Within HSE06+BSE, polar orthorhombic HfO2 (Pca2_1) (+1% uniaxial strain along [100]) is found to have a n_BSE(589 nm) of 2.246. Experiment gives unstrained HfO2 (phase not stated) a refractive index of 1.95 (infrared).